Computed values

DFT (r2SCAN) predicts that CuF3 (space group Pm-3m) has a cell volume per atom of 13 Å3/atom.

r2SCAN+U predicts that FeVO3(OH) (space group Pmn21) has a current spin polarization P (maximized over direction) of 0.0 %, a maximum altermagnetic spin splitting of 0.00 eV, an avg. altermagnetic splitting ΔE_avg of 0.000 eV and an altermagnetic (AM) stabilisation energy ΔE = min(E_non-AM) − min(EAM) of -11.5 meV per magnetic atom.

DFT (r2SCAN) gives KMnFeS3 (space group C2221) an E_f of -1.0 eV atom⁻¹.

PBE+U gives MnCrAsO6 (space group P42nm) a ρ_calc of 5.24 g/cm³.

DFT (r2SCAN) predicts that Cs2KBiF6 (space group Fm-3m) has an E_f of -2.9 eV atom⁻¹.

DFT (r2SCAN) predicts that Na2Pd2Sn (space group P-3m1) has a ρ_calc of 5.77 g/cm³, an energy relative to competing phases of 40 meV atom⁻¹, a cohesive energy per atom of 3.07 eV atom⁻¹ and a total DOS at the Fermi energy of 0.42 per eV per atom.

DFT (PBE) predicts that HoMg (space group Pm-3m) has a ρ_calc of 5.84 g/cm³, an energy relative to competing phases of -10 meV atom⁻¹ and a total DOS at the Fermi energy of 1.39 per eV per atom.

DFT (r2SCAN) gives Na2CuCl4 (space group C2/m) a cell volume per atom of 24 Å3/atom.

hybrid DFT (HSE06) gives Ba2Lu2ZrO7 (space group C2/m) an E_f of -3.3 eV atom⁻¹.

the learned potential PET-OMATPES, at its own relaxed structure and not DFT's gives SrCoRh2O6 (space group P312) a volume after relaxation with a machine learning potential of 13.39 Å3/atom, a MLFF-predicted E_form after MLFF relaxation of -1.479 eV atom⁻¹ and a ML-potential decomposition energy (negative if stable, all structures relaxed with the same potential) of 5 meV atom⁻¹.

DFT (PBE) gives Zn3Mn5O12 (space group P1) a ρ_calc of 5.49 g/cm³, an energy relative to competing phases of 12 meV atom⁻¹ and a cohesive energy per atom of 4.61 eV atom⁻¹.

r2SCAN+rVV10 predicts that RaPtI6 (space group P42/m) has an E_f of -0.9 eV atom⁻¹.